Computed values

Sn2CGe (No. 186)
functional: HSEsol
remark: without LO-TO splitting
highest-frequency Γ mode without LO–TO splitting: 566 cm⁻¹

In3Ga5Se5S3 (No. 156), at 1 gigapascals
functional: rVV10
remark: without LO-TO splitting
highest-frequency Γ mode without LO–TO splitting: 301 cm⁻¹

BaPd (R-3m)
functional: PET-OMat-S (machine-learned potential)
remark: without LO-TO splitting
highest-frequency Γ mode without LO–TO splitting: 161 cm⁻¹

CoCu7 (No. 225)
functional: PET-OMat-S (machine-learned potential)
remark: not the ground state; without LO-TO splitting
highest-frequency Γ mode without LO–TO splitting: 260 cm⁻¹

ZnAl2GeO6 (No. 146), constrained to the ZnAl2SnO6 lattice
functional: DFT (PBEsol)
remark: without LO-TO splitting
highest-frequency Γ mode without LO–TO splitting: 643 cm⁻¹

Mg2Al2S3Te2 (No. 164)
functional: HSE06+D3
remark: without LO-TO splitting
highest-frequency Γ mode without LO–TO splitting: 575 cm⁻¹

MgBi2HfO6 (No. 146), [11-20], [0001] shear strain component = +3%
functional: SevenNet-0 (machine-learned potential)
remark: without LO-TO splitting
highest-frequency Γ mode without LO–TO splitting: 659 cm⁻¹

NbWC (P4/nmm)
functional: PET-MAD-S 1.6 (machine-learned potential)
remark: without LO-TO splitting
highest-frequency Γ mode without LO–TO splitting: 694 cm⁻¹

MgZn4S3Te2 (No. 44), constrained to the CdZn4S3Te2 lattice
functional: PET-OMat-S+D3(BJ) (machine-learned potential)
remark: without LO-TO splitting
highest-frequency Γ mode without LO–TO splitting: 349 cm⁻¹

LaCu4In (No. 216), under biaxial strain of -2% in the (001) plane
functional: DFT (PBEsol)
remark: without LO-TO splitting
highest-frequency Γ mode without LO–TO splitting: 240 cm⁻¹

NaBrF2 (No. 194), uniaxial [0001] strain of -1.5%
functional: DFT (PBEsol)
remark: without LO-TO splitting
highest-frequency Γ mode without LO–TO splitting: 526 cm⁻¹

Ca3MgO4 (No. 65), uniaxial [001] strain of -0.8%
functional: r²SCAN+D3(BJ)
remark: without LO-TO splitting
highest-frequency Γ mode without LO–TO splitting: 548 cm⁻¹

ZnCdAt4 (No. 17), [010], [001] shear strain component = +5.4%
functional: DFT (PBEsol)
remark: without LO-TO splitting
highest-frequency Γ mode without LO–TO splitting: 171 cm⁻¹

Cu2CdSiS2Te2 (No. 42)
functional: PET-OMat-S (machine-learned potential)
remark: without LO-TO splitting
highest-frequency Γ mode without LO–TO splitting: 416 cm⁻¹

D022 TaNi3 (I4/mmm), -1.2% biaxial strain in the (100) plane
functional: EAM (force field)
remark: without LO-TO splitting
highest-frequency Γ mode without LO–TO splitting: 300 cm⁻¹

YScAlN3 (No. 156), uniaxial [0001] strain of -1%
functional: DFT (PBEsol)
remark: without LO-TO splitting
highest-frequency Γ mode without LO–TO splitting: 663 cm⁻¹